Calculated properties

Crystal, Symmetry, Case, Theory, Electronic DOS in a window of about ±0.2 eV centered on the Fermi energy [states/eV per atom], Strain energy [meV atom⁻¹], Mean in-plane stress σ_∥ (positive = tensile) [GPa]
Nb₃V₂Cr intermetallic, Cmmm, "+3.6% (001) biaxial strain, out-of-plane dimension fixed", r²SCAN, 1.467, 46.37, 12.48